Computed values

compound	symmetry	case	method	remark	result
CoHf4	No. 63	-	r²SCAN	-	heat of formation -0.07 eV per atom
Fe5Co2	R-3m	(0001) surface	r²SCAN+rVV10	-	surface energy γ 3.18 J/m2
chalcopyrite CdSiAs2	I-42d	-	r²SCAN, quasi-harmonic to first order	-	direction-averaged linear expansion coefficient αL(300 K) computed with the r2SCAN functional 5.98 ppm/°C; mean αL (r²SCAN, 300–1000 K) 6.6 ppm/°C; average Grüneisen parameter at 300 K (r2SCAN) 0.77; constant-volume thermal pressure coefficient at 300 K from the r2SCAN functional 1.20 MPa/K
Ba2SrB18	P4/mmm	-	Boltzmann equation in r²SCAN	without scattering by electrons	max-to-min anisotropy ratio of the phonon thermal conductivity at 300 K from r²SCAN BTE calculations 1.40; minimum over directions of the lattice thermal conductivity κl at 300 K from r2SCAN Boltzmann transport 31.01 W/(m K); mean phonon thermal conductivity at 300 K calculated with the r2SCAN functional 39.2 W/(m K)